We ran PBEsol on Zr2NiAu (P4mm, tetragonal) and found that its computed band gap is 0.00 eV.
When Sr2BN2H (R-3m, rhombohedral) is calculated with HSE06, the computed band gap is 4.05 eV.
When La2NbAsO8 (I-4m2, tetragonal) is calculated with r2SCAN+rVV10, the computed band gap is 4.89 eV.
We ran HSE06 on TiRuAl2 (Fm-3m, cubic) and found that its computed band gap is 0.00 eV.